DFT results

trigonal BaYCu₂Ge₂ (P3̄m1) by DFT-HSE06 (remark: doubtful: it includes the strain energy of another functional's geometry) -> formation energy per atom -0.61 eV per atom
tetragonal BaPtN (P4₂/mmc) by DFT-PBEsol -> density of states N(E) averaged over approximately E_F ± 0.2 eV 0.282 states/eV per atom